Calculations on AuSeO<sub>3</sub> in P-1, no. 2 with r2SCAN+rVV10 yield a conduction-band effective mass at 7° from [11−1] of 1.3 m_0, a conduction-band effective mass at 24° from [1−10] of 3.0 m_0 and a conduction-band effective mass at 24° from [011] of 18 m_0.
Calculations on Ni<sub>3</sub>LiSi in Cmcm, no. 63 with DFT (r2SCAN) yield an avg. Bader charge (Li) of 0.82 e, an avg. Bader charge (Ni) of -0.36 e and an avg. Bader charge (Si) of 0.24 e.